When neutral interstitial oxygen in AuPd (C2/m) (periodic cell with 36 atoms) is calculated with DFT-r2SCAN, the electronic DOS in a window of about ±0.4 eV centered on the Fermi energy is 0.710 states/eV per atom. When a neutral missing hydrogen atom in Cs₃H₂F (P3̄m1) (periodic cell with 24 atoms) is calculated with DFT-r2SCAN, the total magnetic moment per cell is 1 μ_B and the largest atomic spin magnetic moment is 0.024 μ_B. We ran HSE06+SOC on a neutral Sb-on-As antisite in Al6PAsSb4 (P1) (48-atom cell) and found that its computed largest spacing between adjacent energy levels near the Fermi level is 1.377 eV and its computed electronic gap between occupied and empty levels is 1.377 eV. When In₄AuNi (P4/mmm) is calculated with AM05, the electronic DOS in a window of about ±0.4 eV centered on the Fermi energy is 0.400 states/eV per atom. When gallium-site silicon in GaCu₂AgS₄ (I4̄2m) (1 out of 4) is calculated with DFT-r2SCAN, the electronic DOS in a window of about ±0.4 eV centered on the Fermi energy is 0.603 states/eV per atom. We ran DFT-HSE06 on PtTiSi₂ (010) (Pmn2₁) (16.7 Å thick film) (remark: doubtful: it includes the strain energy of another functional's geometry) and found that its γ_surf is 1.64 J/m^2. We ran r2SCAN+rVV10 on Al₅P₃AsSb (112̄0) (R3m) (4.0 Å thick film) and found that its E_vac − E_CBM is 3.68 eV. When germanium-site indium (site 1 of 3) in ordered Ge₀.₆Si₀.₄ (C2/c) (1 out of 18) is calculated with DFT-r2SCAN, the a-axis lattice constant is 5.581 Å, the unit-cell edge length b is 28.13 Å, the c-axis lattice parameter is 3.950 Å, the doped-site bond distance d_avg, averaged over the 4 nearest neighbours is 2.559 Å and the lattice volume change on a per-atom basis is 1.631 %. We ran PET-OMAD-S (machine-learned potential) on Pt₂Ru (001) (I4/mmm) (17.5 Å thick film) and found that its γ_surf is 1.76 J/m^2. We ran DFT-PBEsol on a (111) slab of Tl₃Yb (approx. thickness 8 Å, Pb instead of the outermost Tl) (remark: 4f levels left out) and found that its computed energy gap is 0.00 eV. We ran DFT-HSE06 on a neutral missing carbon atom (site 1 of 2) in AlNb₃C₂N₂ (P3m1) (32-atom supercell, referenced to the pure elements) (remark: doubtful: it includes the strain energy of another functional's geometry) and found that its energy of formation is 0.51 eV. When Hf2WPt (Cmmm) is calculated with DFT-r2SCAN, the a-axis lattice constant is 4.715 Å, the unit-cell edge length b is 4.717 Å, the c-axis lattice parameter is 6.511 Å, the theoretical density is 16.88 g/cc, the avg. NN distance rNN is 2.857 Å and the average distance d_avg from W to the 8 nearest atoms is 2.849 Å.